Computed values

Formula & Space group & Case & Functional & Remark & ω_max(Γ) [cm⁻¹] \\
\hline
ClH2HgN & #51 & -1% strain applied along the [010] axis & rVV10 & without LO-TO splitting & 3238 \\
MgPd2Cd3 & P6/mmm & - & PET-OMat-S (machine-learned potential) & without LO-TO splitting & 227 \\